Task: estimate the GGA-PBE result for Ti3Co2NiSiGe2 [Pm, monoclinic].
Answer: average distance d_avg from Si to the 9 nearest atoms 2.497 Å and average distance d_avg from Ge to the 9 nearest atoms 2.527 Å